[GGA-PBEsol] rhombohedral ScTl2InCl6 (space group R3), +1.5% uniaxial strain along [1-100] (remark: without LO-TO splitting): top zone-centre optical mode = 269 cm-1
[GGA-PBEsol] orthorhombic titanium (Ti) (space group Fddd) (remark: without LO-TO splitting): top zone-centre optical mode = 189 cm-1
[HSE] orthorhombic ordered Mg0.5Hg0.5S0.25Te0.75 (space group Pmm2) (remark: without LO-TO splitting): top zone-centre optical mode = 336 cm-1
[SevenNet-0 (machine-learned potential)] trigonal Zr3NbGa2N2 (space group P3m1), on the lattice of Ti3NbGa2N2 (remark: without LO-TO splitting): top zone-centre optical mode = 736 cm-1
[BEEF-vdW] tetragonal ordered In0.5Ga0.25Al0.25Sb (space group P-4m2) (remark: without LO-TO splitting): top zone-centre optical mode = 298 cm-1
[GGA-PBEsol] orthorhombic Ga3As2Sb (space group Pmn21) (remark: without LO-TO splitting): top zone-centre optical mode = 260 cm-1
[r2SCAN+rVV10] trigonal ZrHf2S2Se4 (space group P-3m1) (remark: without LO-TO splitting): top zone-centre optical mode = 310 cm-1
[GGA-PBEsol] tetragonal RbK4CuO2S (space group P4/mmm) (remark: without LO-TO splitting): top zone-centre optical mode = 637 cm-1